Computed values

LiMgPtSb (space group F-43m), (100) surface | r2SCAN+rVV10 | work function 3.92 eV
TbNi12B6 (space group R-3m), (12-32) surface, no spin | r2SCAN meta-GGA | work function 4.43 eV
(105)-oriented Mg$_{2}$Pt surface (space group I4/mmm) | r2SCAN meta-GGA | work function 3.56 eV
(111)-oriented Heusler Au$_{2}$HfIn surface | DFT (PBE) | work function 4.56 eV
CaAg (space group Cmcm), (010) surface | r2SCAN meta-GGA | work function 2.65 eV
(100)-oriented Th surface (space group Fm$\bar{3}$m) | DFT (PBE) | work function 3.41 eV [lab value: Th (Fm-3m): work function = 3.38 eV (thermionic emission)]
(0001)-oriented TiS$_{2}$ surface (space group P$\bar{3}$m1) | DFT (PBE) | work function 5.77 eV
Lu3Ir (space group Pnma), (011) surface | r2SCAN meta-GGA | work function 3.04 eV
(210)-oriented BaAu surface (space group Fm$\bar{3}$m) | DFT (PBE) | work function 2.49 eV
(101)-oriented LiBaPt surface (space group Pnma) | r2SCAN meta-GGA | work function 2.09 eV
(10$\bar{1}$1)-oriented Ag$_{11}$Sb surface (space group P$\bar{3}$m1) | r2SCAN meta-GGA | work function 4.23 eV
(100)-oriented Ir$_{2}$BeSi surface (space group Fm$\bar{3}$m) | DFT (PBE) | work function 4.62 eV
MgNiSi (space group Pnma), (100) surface, no spin | r2SCAN meta-GGA | work function 3.25 eV
(011)-oriented B19 WIr surface (space group Pmma) | DFT (PBE) | work function 4.72 eV
(0001)-oriented Cu$_{2}$ScS$_{2}$ surface (space group P$\bar{3}$m1) | r2SCAN+rVV10 | work function 3.41 eV
(110)-oriented B2 RuGa surface (space group Pm$\bar{3}$m) | DFT (PBE) | work function 4.67 eV